First-principles data

Mg2Cd2HgSe5 [P3m1], under biaxial strain of -1.5% in the (11-20) plane
functional: MACE-MPA-0 (machine-learned potential)
strain energy per atom: 2.386 meV atom⁻¹
average in-plane normal stress (+ tensile, − compressive): -0.856 GPa

CePdGa6 [P4/mmm], biaxially strained by -3% in the (100) plane, cell otherwise fixed
functional: r²SCAN
strain energy per atom: 25.22 meV atom⁻¹
average in-plane normal stress (+ tensile, − compressive): -7.750 GPa

MgZnSi2O6 [R3], under uniaxial strain of -3.6% in the [11-20] direction
functional: rigid-ion Morse (force field)
strain energy per atom: 8.534 meV atom⁻¹
uniaxial stress (tension positive): -8.339 GPa

FeCo4Ni [P3m1], under biaxial strain of +1% in the (0001) plane
functional: EAM (force field)
strain energy per atom: 2.254 meV atom⁻¹
average in-plane normal stress (+ tensile, − compressive): 3.151 GPa

Pb7S5Te2 [C2/m], under uniaxial strain of -0.75% in the [010] direction
functional: GGA-PBEsol
strain energy per atom: 0.280 meV atom⁻¹
uniaxial stress (tension positive): -0.436 GPa

SnSi7 [P-43m], -1% biaxial strain in the (001) plane
functional: optB88-vdW
strain energy per atom: 2.076 meV atom⁻¹
average in-plane normal stress (+ tensile, − compressive): -1.528 GPa

anatase TiO2 [I41/amd], +1.5% biaxial strain in the (001) plane, other dimensions held
functional: GFN1-xTB (tight binding)
strain energy per atom: 4.936 meV atom⁻¹
average in-plane normal stress (+ tensile, − compressive): 4.938 GPa

α-cristobalite silicon dioxide, under biaxial strain of +3.6% in the (001) plane
functional: BKS (force field)
strain energy per atom: 7.435 meV atom⁻¹
average in-plane normal stress (+ tensile, − compressive): 2.227 GPa